- Co<sub>4</sub>GaGe<sub>3</sub> (space group R3, no. 146): r²SCAN+DMFT at 600 K with a fixed double counting, paramagnetic, with an assumed rate for phonons (remark: with mostly assumed scattering) thermopower S (DMFT, PM phase, 600 K) 4 μV K⁻¹